HSE gives ilmenite NiTiO3 [R-3] (-2% uniaxial strain along [0001]) a mean transverse strain of 0.458 %.
r²SCAN gives Ag2 Al1 Ba1 Mg1 [I-4m2] (under uniaxial strain of -0.5% in the [110] direction) a mean transverse strain of 0.202 %.
r²SCAN predicts that Ga1 Ni1 Sc1 [P-62m] (under uniaxial strain of +3% in the [1-100] direction) has a mean transverse strain of -1.040 %.
r2SCAN+D3(BJ) predicts that 1T-TaS2 [P-3m1] (under uniaxial strain of +2% in the [11-20] direction) has a mean transverse strain of -0.403 %.